First-principles data

tetragonal FeCo7 in P4/mmm, tetragonal; PET-OMat-S (machine-learned potential); ΔHf: 0.0 eV per atom
tetragonal WPt4 in I4/m, tetragonal, -1.2% equibiaxial strain in (110); LDA; DOS near EF (about ±0.2 eV): 0.830 states/eV per atom
C18H10O2 in P21/c; rVV10 (remark: without LO-TO splitting); top zone-centre optical mode: 3138 cm⁻¹
Sc3HfCd4 in P4/mmm, on the lattice of Sc3HfZn4; PBEsol; incompressibility: 162 GPa
monoclinic AsCl5 in P21/c, monoclinic, constrained to the SbCl5 lattice; rVV10; CBM effective mass: 0.87 mₑ
tetragonal GeSb2S4 in I-4m2, tetragonal; rev-vdW-DF2; ΔHf: -0.3 eV per atom
tetragonal BeMnTe2 in I-42d, tetragonal; PBEsol; ΔHf: -0.1 eV per atom
triclinic C12H16Cl2AuN4O2 in P-1, triclinic; PBEsol (remark: doubtful: a missing or small moment may come from starting with too little spin, or none); DOS near EF (about ±0.4 eV): 0.074 states/eV per atom